Calculations on L12 LuPt₃ with r2SCAN yield a shear modulus of 87 GPa and a Young's modulus of 227 GPa. With r2SCAN, we obtain for TiNb₄Mo₃ (R-3m) a volume of 16.8 Å³ per atom.